compound & space group & case & functional & remark & magnetization M [μB per atom] \\
\hline
TiCr₂MnO₈ & Cm & - & r2SCAN meta-GGA & - & 0.58 \\
ZrCo₂P₂(100) surface & I4/mmm & 3.7 Å thick film & r2SCAN meta-GGA & - & 0.02 \\
CoCu4 & - & (0001) film, about 10 Å thick ({111} on the underlying cubic axes), with Fe for the outermost Cu & HSE06 hybrid DFT & - & 1.61 \\
FePd₃Ni₄ & I4/mmm & - & GGA-PBEsol & - & 0.81 \\
CuPtF₆(10-10) surface & R-3 & 7.2 Å thick film & HSE12s & - & 0.23 \\
Fe4Pt2Pd3 & C2/m & (100) surface, 4.0 Å film & GGA-PBEsol & - & 1.61 \\
Cs4IrRhBr10 & I4/mmm & - & optB88-vdW & - & 0.06 \\
Co(0001) surface & P6/mmm & 10.4 Å thick film & TASK & - & 1.84 \\
SrRuOsO₆(11-20) surface & P312 & 10.5 Å thick film & r2SCAN meta-GGA & - & 0.17 \\
rock-salt NpS & - & - & GGA-PBEsol & - & 1.93 \\
CoAu₅ & - & (101)-oriented slab, ≈11-Å-thick layer, film plane {331} in the underlying cubic frame & HSE12 & - & 0.37 \\
CoPtNi2 & I-4m2 & (100) surface, 3.6 Å film & PBEsol+SOC & - & 0.96 \\
Nb₇Fe₆ μ phase(10-11) surface & - & 4.2 Å thick film & r2SCAN+rVV10 & - & 1.13 \\
CoO & P63mc & - & HSEsol & not the ground state & 1.50 \\
CuAuO₂(10-10) surface & P6₃/mmc & 12.9 Å thick film & r2SCAN+D4 & - & 0.36 \\
3R-AgNiO2 & R-3m & - & r2SCAN meta-GGA & - & 0.25 \\
Mn₆Ge₂P(10-10) surface & P-62m & 10.9 Å thick film & GGA-PBEsol & - & 1.32 \\
GdAlO₃ perovskite(100) surface & Pnma & 8.0 Å thick film & EV93 & - & 1.40 \\
NbCo2Ni & R-3m & (0001) surface, 6.2 Å film & r2SCAN meta-GGA & - & 0.38 \\
MnBiO₄(110) surface & I4₁/amd & 7.7 Å thick film & HLE16 & - & 0.33 \\
η-Mn₃N₂(101) surface & - & 5.4 Å thick film & GGA-PBEsol & not the ground state; doubtful: the cells may be in different spin or electronic states, so their differences needn't come from the stated change & 0.15 \\
Mn₂GeSe₄(101) surface & I-42m & 5.1 Å thick film & GGA-PBEsol & not the ground state & 1.43 \\
Cs₄RuO₄(010) surface & C2/m & 13.2 Å thick film & BEEF-vdW & - & 0.22 \\
FeZn2 & I41/amd & (001) surface, 21.8 Å film & BEEF-vdW & - & 0.70 \\